- Si(100)-(2×1) with the dangling bond of each dimer atom saturated by H, band of the C-N stretch of N bonded to C and Mo (mixed with the Mo-N stretch of N bonded to C and Mo; the 3rd highest in wavenumber of 3 such; 2 modes per cell) at the reacting site after the step Si-H* + Mo(NtBu)2(NMe2)2 → Si-Mo(NtBu)2(NMe2)* + HNMe2, in-plane cell area of 1.2 nm²: r2SCAN+rVV10 (remark: not checked against measurements; the product may have lower forms) out-of-plane IR intensity per cell 0.2 km/mol
- α-cristobalite SiO2(101) with 4.9 single silanols per nm², band of the Hf-N stretch of N bonded to two C and Hf (mixed with the rock of CH3 bonded to N; symmetric N-C stretch of CH3 bonded to N; the higher in wavenumber of 2 such; one mode per cell) at the reacting site before the step O-Hf(C5H5)(NMe2)2* → O-HfH(C5H5)(NMe2)* + MeN=CH2 (earlier: HfCp(NMe2)3 binds at O-H and loses NMe2 as HNMe2), 1.6 nm² cell: PBEsol (remark: not checked against measurements) out-of-plane IR intensity per cell 0.6 km/mol